First-principles data

* Ba2ZrS4 (I4/mmm), -0.5% biaxial strain in the (001) plane: DFT-LDA volume 26.3 Å³ per atom
* SnPt₂S₆ (P-31m, #162): rev-vdW-DF2 calculated band gap 0.95 eV
* Mo₂SSe₃ (P-6m2, #187), -1.5% biaxial strain in the (0001) plane: GFN1-xTB (tight binding) (remark: doubtful: it relaxed to a cell whose proportions differ from the given one's by over 8%) hole mass (harmonic mean over directions) 1.549 m_e, energy relative to the unstrained cell 4.561 meV/atom, mean in-plane stress, positive in tension -2.531 GPa
* In2BAsSb2 (Pm): PET-MAD-S 1.6 (machine-learned potential) lowest optical phonon at the zone centre (negative if imaginary) 37.14 cm⁻¹